DFT results

We ran HSE06 on the calcium titanium oxide CaTi2O5 in Cmcm and found that its calculated minimum direct band gap is 4.43 eV and its calculated Eg (with SOC) is 4.41 eV. We ran HSE06 on the manganese hafnium selenide MnHfSe3 in Ama2 and found that its calculated minimum direct band gap is 1.52 eV and its calculated Eg (with SOC) is 1.52 eV. We ran GW (G0W0@r2SCAN) on Y2OS2 in P2_1/c and found that its calculated minimum direct band gap is 4.21 eV, its spectral weight of the quasiparticle peak at the VBM is 0.78, its QP renormalization factor Z_CBM is 0.81, its calculated Eg (with SOC) is 4.09 eV and its calculated direct gap Eg,dir with spin-orbit coupling included is 4.20 eV. We ran HSE06 on SrCaS2O8 in P-3m1 and found that its calculated minimum direct band gap is 7.15 eV and its calculated Eg (with SOC) is 7.15 eV. When the indium hafnium fluoride InHfF5 in P2_1/c is calculated with HSE06, the calculated minimum direct band gap is 4.16 eV, the calculated Eg (with SOC) is 4.08 eV and the calculated direct gap Eg,dir with spin-orbit coupling included is 4.14 eV. When C7H6ClN5Zn in Cc is calculated with HSE06, the calculated minimum direct band gap is 4.56 eV and the calculated Eg (with SOC) is 4.55 eV. We ran HSE06 on the cesium hafnium chloride CsHfCl14 in P1 and found that its calculated minimum direct band gap is 1.43 eV and its calculated Eg (with SOC) is 1.41 eV. We ran HSE06 on AlLi2B5O10 in P2_1/c and found that its calculated minimum direct band gap is 7.50 eV and its calculated Eg (with SOC) is 7.47 eV. When Ba3Al10TiO20 in C2/m is calculated with r2SCAN, the calculated minimum direct band gap is 3.89 eV. We ran r2SCAN on the rubidium actinium vanadium oxide Rb3AcV2O8 in P-3m1 and found that its calculated minimum direct band gap is 4.02 eV and its calculated Eg (with SOC) is 3.95 eV. When the potassium zinc tin fluoride K2ZnSnF6 in R-3 is calculated with HSE06, the calculated minimum direct band gap is 4.91 eV, the calculated Eg (with SOC) is 4.34 eV and the calculated direct gap Eg,dir with spin-orbit coupling included is 4.88 eV. We ran HSE06 on the rubidium lead yttrium chloride RbPb2YCl8 in P2/m and found that its calculated minimum direct band gap is 4.38 eV, its calculated Eg (with SOC) is 3.82 eV and its calculated direct gap Eg,dir with spin-orbit coupling included is 3.82 eV. We ran HSE06 on ZnSb4(NH3)6S7 in P-1 and found that its calculated minimum direct band gap is 2.62 eV, its calculated Eg (with SOC) is 2.47 eV and its calculated direct gap Eg,dir with spin-orbit coupling included is 2.57 eV. We ran HSE06 on C12H15NO4 in P-1 and found that its calculated minimum direct band gap is 2.40 eV and its calculated Eg (with SOC) is 2.35 eV. We ran HSE06 on wattersite CrHg5O6 and found that its calculated minimum direct band gap is 2.18 eV and its calculated Eg (with SOC) is 1.99 eV. When orthorhombic potassium perchlorate is calculated with HSE06, the calculated minimum direct band gap is 8.04 eV and the calculated Eg (with SOC) is 8.00 eV. As measured, KClO4 (Pnma) has a band gap of 6.0 eV (approximate value). When TlAgAt2 in I4/mcm is calculated with HSE06, the calculated minimum direct band gap is 1.59 eV, the calculated Eg (with SOC) is 1.03 eV and the calculated direct gap Eg,dir with spin-orbit coupling included is 1.03 eV. We ran r2SCAN+U on Fe5(PO4)2(P2O7)2 in P21 and found that its calculated minimum direct band gap is 0.56 eV. When Ca6Cr2N6H in R-3 is calculated with HSE06, the calculated minimum direct band gap is 1.13 eV. When the lithium praseodymium antimonide Li3PrSb2 in P-3m1 is calculated with HSE06 (remark: 4f levels left out), the calculated minimum direct band gap is 1.08 eV. We ran HSE06 on EuAtCl in Pnma and found that its calculated minimum direct band gap is 3.19 eV. When the rubidium scandium sulfide RbScS2 in R-3m is calculated with HSE06, the calculated minimum direct band gap is 3.68 eV and the calculated Eg (with SOC) is 2.77 eV. We ran HSE06 on C14H10N2OS in Pc and found that its calculated minimum direct band gap is 2.66 eV and its calculated Eg (with SOC) is 2.65 eV. When the barium indium zirconium chloride BaIn2ZrCl8 in P2/m is calculated with HSE06, the calculated minimum direct band gap is 2.83 eV and the calculated Eg (with SOC) is 2.65 eV. When the hafnium ruthenium palladium antimonide Hf2RuPdSb2 in I-42d is calculated with HSE06, the calculated minimum direct band gap is 1.45 eV, the calculated Eg (with SOC) is 1.12 eV and the calculated direct gap Eg,dir with spin-orbit coupling included is 1.42 eV. We ran HSE06 on Ag6BrCl5 in P3m1 and found that its calculated minimum direct band gap is 2.44 eV and its calculated Eg (with SOC) is 2.34 eV. When BiKTeO6 in P312 is calculated with HSE06, the calculated minimum direct band gap is 3.18 eV, the calculated Eg (with SOC) is 3.10 eV and the calculated direct gap Eg,dir with spin-orbit coupling included is 3.20 eV. When the sodium cerium cadmium sulfide Na3Ce2CdS6 in C2/m is calculated with HSE06, the calculated minimum direct band gap is 0.33 eV. We ran r2SCAN+rVV10 on PdTeSe3 in P-1 and found that its calculated minimum direct band gap is 0.22 eV and its calculated Eg (with SOC) is 0.16 eV. We ran HSE06 on CrFeTeO6 in P4_2nm and found that its calculated minimum direct band gap is 2.84 eV and its calculated Eg (with SOC) is 2.84 eV. We ran HSE06 on the strontium calcium chloride SrCa2Cl6 in P-31m and found that its calculated minimum direct band gap is 6.98 eV and its calculated Eg (with SOC) is 6.97 eV. We ran GW (G0W0@r2SCAN) on Mg3WN4 in Pmn21 and found that its calculated minimum direct band gap is 5.46 eV, its spectral weight of the quasiparticle peak at the VBM is 0.77, its QP renormalization factor Z_CBM is 0.82, its calculated Eg (with SOC) is 5.18 eV and its calculated direct gap Eg,dir with spin-orbit coupling included is 5.39 eV.